Si–N bond-breaking reaction between HCl and SiF3-N(SiH3)2 (silicon nitride in the cluster approximation) under aqueous conditions, 3 further explicit waters, etchant at 1 mol/L, its parts already together, associative path
functional: DLPNO-CCSD(T)/CBS//B3LYP-D4 plus ωB97M-V/SMD solvation
remark: this method missed its lab check
ΔG of the reactant complex vs. separated reactants (25 °C): 32.7 kJ/mol
G(TS1) − G(separated reactants) for Si–O formation at 25 °C: 52.9 kJ/mol
free-energy difference at 25 °C (first intermediate, an adduct, minus separated reactants): 43.3 kJ/mol
Gibbs free energy change from the isolated reactants to the second transition state (hydrogen transfer) at 25 °C: 55.1 kJ/mol
second-intermediate free energy referenced to the free reactants (adduct, 25 °C): 51.2 kJ/mol
G(TS3, H transfer) − G(isolated reactants) at 25 °C: 60.5 kJ/mol

m-phase Hf0.5Zr0.5O2 (P21/c), La dopant at 6.25% of cation sites, O vacancies at 1.56% (charge-compensating) and 3.12% (uncompensated) of O sites, stress-free, one quasi-random Hf15Zr15La2O61 cell
functional: r2SCAN+rVV10
average effective coordination number of La: 5.6
d_mean(La), bond length: 2.390 Å
average effective coordination number of Hf: 6.4
d_mean(Hf), bond length: 2.123 Å
average effective coordination number of Zr: 6.4
d_mean(Zr), bond length: 2.141 Å

titanium substituting for gallium together with added hydrogen near the amorphous Al2O3/amorphous InGa3Zn2O8 interface, 2.2 Å into the amorphous InGa3Zn2O8 from interface 1
functional: HSE06
remark: one site in one model; shallow levels aren't counted
charge state stable throughout the band gap of amorphous InGa3Zn2O8: 2 e

Si at the Σ17 (530)[001] STGB in bcc Mo, one solute atom per 0.87 nm²
functional: RPBE
remark: the same calculation in r2SCAN missed its lab check
segregation energy at the preferred site with respect to the substitutional position in bulk Mo (negative = exothermic): -0.57 eV

diamond cubic Si, Ge_{i}, charge +1, spin 1/2, about C3v symmetry, nucleus: Si with 4 Si at 2.36 Å, 6.75 Å from the atom with the most spin
functional: DD-PBE0 on HSE06 geometries
remark: this charge is never the stable one; probably depends on the cell's size; the isotropic part lacks core polarization
²⁹Si isotropic hyperfine coupling constant: -13.4 MHz
A_dip(²⁹Si) (A∥ = A_iso + 2A_dip): -0.37 MHz

5-atom cobalt cluster on oxygen-covered Ru(0001) (1/4 monolayer, hcp hollows, 2×2), lowest form found, unreacted with the surface
functional: RPBE
remark: the same calculation in r2SCAN+rVV10 missed its lab check; rests on an intact structure that is metastable against reacting with the surface
average adatom–adatom binding energy per atom of the cluster, isolated-adatom reference (positive = attractive): 0.64 eV
energy per atom relative to the bulk metal: 0.92 eV
average binding energy per atom of the supported cluster, free-atom reference (positive = bound): 3.43 eV
ΔE of fission into supported clusters of size 3 and 2: 0.95 eV

gas-phase dissociative ionization e⁻ + W(OMe)3 → W(OMe)2⁺ + OCH3 + 2 e⁻
functional: r2SCAN-D4//ωB97X-D3(BJ)
remark: not checked against measurements
thermodynamic threshold (T = 0 K): 9.94 eV

gas-phase reaction Hf(OMe)4 + H2S → Hf(OMe)3(SH) + MeOH
functional: transition-state theory on ωB97M-V//PBE0-D3(BJ)
remark: not checked against measurements; the saddle lies below the separated products; the barrier from the reactants' complex may be much higher
log10 of the pseudo-first-order rate constant in s⁻¹ at 100 Pa of co-reactant and 200 °C: 1.0
log10 of the pseudo-first-order rate constant in s⁻¹ at 100 Pa of co-reactant and 300 °C: 1.4
log10 of the pseudo-first-order rate constant in s⁻¹ at 100 Pa of co-reactant and 400 °C: 1.7

MgO (Fm-3m), interstitial C, neutral, 2 unpaired electrons, 1e20 defects/cm³
functional: r2SCAN + T-matrix and Boltzmann transport
remark: this method missed its lab check; leaves out scattering by the defect's spin or reorientation
mode-averaged phonon-defect scattering rate at ν = 2 THz: 7.5 ns⁻¹
mode-averaged phonon-defect scattering rate at ν = 3 THz: 54 ns⁻¹
mode-averaged phonon-defect scattering rate at ν = 4 THz: 190 ns⁻¹
mode-averaged phonon-defect scattering rate at ν = 6 THz: 180 ns⁻¹
mode-averaged phonon-defect scattering rate at ν = 8 THz: 220 ns⁻¹
mode-averaged phonon-defect scattering rate at ν = 12 THz: 210 ns⁻¹

reaction Al(CH3O)* → Al* + CH3O* on Al-terminated Al3Ta(110)
functional: r2SCAN+rVV10//rev-vdW-DF2
remark: this method puts whole depositions too far uphill
reaction energy with each species adsorbed separately: -0.30 eV

an isolated pair of neutral Y and Xe atoms, lowest electronic state found, classical scattering by the repulsive part of the potential, by centre-of-mass energy
functional: scalar-relativistic LDA
remark: not checked against measurements
diffusion cross section at 100 eV: 5.99 Å²
diffusion cross section at 300 eV: 3.60 Å²
diffusion cross section at 1000 eV: 1.91 Å²
diffusion cross section at 3000 eV: 1.02 Å²

a-SiO2 (4.1 OH/nm²), etch step (*O)3SiCl + HCl(g) + H2O(g) → (*O)2SiCl2 + *OH + H2O(g) (HCl breaking the Si-O back bond, with H2O as the proton's relay), at the Si that starts bonded to O at 1.60, O at 1.62, O at 1.64 and Cl at 2.04 Å, whose 1.64 Å bond breaks, 1.45 nm² cell
functional: RPBE//r2SCAN+rVV10
remark: r2SCAN+rVV10 missed its lab check on barriers; one patch of a glass that a learned potential made; one site of one small amorphous model; the reference surface relaxed to a lower form; the surface is metastable, as it has a lower form
energy barrier from the adsorbed reactants to the transition state: 1.35 eV
transition state energy E_TS referenced to the free reactants: 1.07 eV
backward barrier from the surface-bound products: 2.24 eV